BaCa2InO4F (space group I4/mcm, #140)
functional: HSE06
density: 5.183 g/cm³
average nearest-neighbour interatomic distance: 2.236 angstrom
length of lattice vector a: 6.728 angstrom
cell parameter along the c axis: 11.76 angstrom
average distance from the In site to its 4 nearest neighbors: 2.036 angstrom

Mg3Sc2O6 (space group R3m, #160)
functional: HSE06
density: 3.215 g/cm³
average nearest-neighbour interatomic distance: 1.982 angstrom
length of lattice vector a: 3.350 angstrom
cell parameter along the c axis: 41.26 angstrom
first-shell ⟨d⟩ at the Sc site: 2.097 angstrom

CsSnPBr6 (space group P312, #149)
functional: r2SCAN
density: 3.451 g/cm³
average nearest-neighbour interatomic distance: 2.752 angstrom
length of lattice vector a: 7.253 angstrom
cell parameter along the c axis: 8.049 angstrom
average distance from the P site to its 6 nearest neighbors: 2.594 angstrom

ZnY2Pd3 (space group P4/mmm, #123), -1% biaxial strain in the (001) plane
functional: r2SCAN
density: 8.279 g/cm³

GaAl3SbPAs2 (space group Imm2, #44), Imm2 order with 100% unlike pairs
functional: HSE06
density: 3.959 g/cm³
average nearest-neighbour interatomic distance: 2.452 angstrom
length of lattice vector a: 8.133 angstrom
b-axis length: 8.137 angstrom
cell parameter along the c axis: 11.49 angstrom

CoNi5S8 (space group F-43m), +2.4% uniaxial strain along [110]
functional: r2SCAN
density: 4.897 g/cm³
average nearest-neighbour interatomic distance: 2.181 angstrom
minimum first-shell distance around S: 2.128 angstrom
largest S–ligand distance in the first coordination shell: 2.294 angstrom
average lateral strain: -0.724 %

Ir5Ga3 (space group Cmmm)
functional: r2SCAN
density: 17.15 g/cm³
average nearest-neighbour interatomic distance: 2.605 angstrom
length of lattice vector a: 6.962 angstrom
b-axis length: 8.173 angstrom
cell parameter along the c axis: 3.982 angstrom
first-shell ⟨d⟩ at the Ir site: 2.792 angstrom

Ba2C3 (space group Pnnm, #58)
functional: HSE06
density: 4.445 g/cm³
average nearest-neighbour interatomic distance: 1.941 angstrom
length of lattice vector a: 6.776 angstrom
b-axis length: 7.516 angstrom
cell parameter along the c axis: 4.558 angstrom
average distance from the Ba site to its 5 nearest neighbors: 2.907 angstrom

YScAlN3 (space group Imm2, #44)
functional: PBEsol
density: 4.911 g/cm³
average nearest-neighbour interatomic distance: 2.152 angstrom
length of lattice vector a: 3.141 angstrom
b-axis length: 4.627 angstrom
cell parameter along the c axis: 9.440 angstrom
average distance from the Al site to its 6 nearest neighbors: 2.188 angstrom

SnPt2SSe5 (space group P3m1, #156)
functional: rev-vdW-DF2
density: 7.841 g/cm³
average nearest-neighbour interatomic distance: 2.578 angstrom
length of lattice vector a: 3.782 angstrom
cell parameter along the c axis: 16.00 angstrom
average distance from the Sn site to its 6 nearest neighbors: 2.679 angstrom

Ru12AlSi3 (space group P4/mmm, #123)
functional: r2SCAN
density: 10.27 g/cm³
average nearest-neighbour interatomic distance: 2.643 angstrom
length of lattice vector a: 3.772 angstrom
cell parameter along the c axis: 15.04 angstrom
average distance from the Ru site to its 12 nearest neighbors: 2.665 angstrom

Cu3AgIn5 (space group I-4m2)
functional: r2SCAN
density: 7.963 g/cm³
average nearest-neighbour interatomic distance: 2.678 angstrom
length of lattice vector a: 4.420 angstrom
cell parameter along the c axis: 18.63 angstrom
average distance from the Cu site to its 8 nearest neighbors: 2.701 angstrom

MnPd3PtNi3 (space group P-4m2, #115)
functional: PBEsol
remark: doubtful
density: 11.99 g/cm³
average nearest-neighbour interatomic distance: 2.572 angstrom
length of lattice vector a: 3.737 angstrom
cell parameter along the c axis: 7.388 angstrom
average distance from the Pd site to its 12 nearest neighbors: 2.651 angstrom

C6H16B2Cl4N2 (space group P-1, #2)
functional: HSE06+D3
density: 1.552 g/cm³
average nearest-neighbour interatomic distance: 1.247 angstrom
length of lattice vector a: 6.420 angstrom
b-axis length: 6.931 angstrom
cell parameter along the c axis: 7.883 angstrom
average distance from the B site to its 4 nearest neighbors: 1.719 angstrom

CuCoSe2 (space group P-4m2)
functional: rVV10
remark: not the ground state
density: 5.924 g/cm³
average nearest-neighbour interatomic distance: 2.419 angstrom
length of lattice vector a: 3.815 angstrom
cell parameter along the c axis: 5.400 angstrom
average distance from the Cu site to its 8 nearest neighbors: 2.558 angstrom

VIrCoSn (space group F-43m, #216)
functional: PBEsol
density: 12.12 g/cm³
average nearest-neighbour interatomic distance: 2.656 angstrom
length of lattice vector a: 6.133 angstrom
average distance from the V site to its 8 nearest neighbors: 2.656 angstrom